Calculated properties

MgGaAlS3Te in P1 by DFT-r2SCAN => electron effective mass 0.32 m_e
Ni₃Sb₄O₆F₆ in I4̄3m, no. 217, point defect S_O, 1 out of 12 by DFT-HSE06 (remark: not the ground state) => lattice constant a 8.223 Å, mean distance from the doped site to its 3 nearest neighbours 2.331 Å, change in volume per atom 3.494 %
MgIrO₄ in Pnc2, no. 30, point defect S_O (next to 2 Ir and 1 Mg), 1 out of 16 by vdW-DF2 (remark: doubtful: it includes the strain energy of another functional's geometry) => substitution energy 2.17 eV
TiTa₅ in P2₁/m, no. 11, (100) surface, film thickness 10.7 Å by r2SCAN+D3(BJ) => surface energy 3.33 J/m2
lithium orthoniobate (Li₃NbO₄) in I4̄3m, no. 217, point defect As_O (next to 5 Li and 1 Nb), 1 out of 16 by DFT-PBEsol => net spin moment of the cell 1 μB, largest spin moment on one atom 0.398 μB
BaZnTiSe4 in P4/nbm by DFT-PBEsol => formation energy -1.24 eV/atom
Sb₂SSe₂ in R3m, no. 160, 2D slab, 1-layer by HSE06+D3 => cleavage energy 0.23 J/m2
IrAsTe in Pmn21, neutral Ir-on-Te antisite, 24-atom cell, from the pure elements by rSCAN (remark: doubtful: it includes the strain energy of another functional's geometry) => formation energy 2.91 eV
Mg₅Pd₄Ni in P4/mmm, no. 123, (101) surface, film thickness 11.8 Å by DFT-HSE06 (remark: doubtful) => density of states within about 0.2 eV of the Fermi level 0.324 states/eV per atom
NaInP in C2/m, Pb substituting for P, 1 in 12 by PET-MAD-S 1.6 (machine-learned potential) => substitution energy 1.22 eV
Hg₂GePbP₄ in I4̄, no. 82 by DFT-PBEsol => elastic constant C44 40.30 GPa, Poisson's ratio (Hill average) 0.302, longitudinal speed of sound in a polycrystal 3.924 km/s, transverse speed of sound in a polycrystal 2.088 km/s, elastic Debye temperature 239.6 K
4H-Ge in P63/mmc, (10-11) surface, 7.6 Å film, hydrogen-capped by DFT-HSE06 => ionization potential 4.98 eV
Zr2Ta3C5 in I4/mmm, neutral C vacancy (next to 6 Ta), 50-atom cell, from the pure elements by DFT-PBEsol => formation energy 0.47 eV
Zr₄NiZn₃ in P4/mmm, no. 123, (110) surface, film thickness 6.9 Å by DFT-HSE06 => density of states within about 0.2 eV of the Fermi level 0.725 states/eV per atom
Ba2Ag4Bi3Sb in P-4m2 by MS-PBEl => density of states within about 0.4 eV of the Fermi level 0.365 states/eV per atom
Co₄Pd₃Mn₂ in C2/m, no. 12 by DFT-PBEsol => formation energy 0.10 eV/atom